Simulation summary

| Formula | Space group | Functional | Remark | Heat of formation [eV/atom] |
|---|---|---|---|---|
| Sc$_{3}$Se$_{2}$S | #71 | r2SCAN | - | -1.92 |
| ZrTaGa$_{4}$ | #191 | RPA@r2SCAN | - | -0.23 |
| SiH$_{3}$Cl | #36 | PET-OMat-S+D3(BJ) (machine-learned potential) | - | -0.40 |
| Bi2Sb2SeTe5 | Cm | r2SCAN | doubtful: it includes the strain energy of another functional's geometry | -0.21 |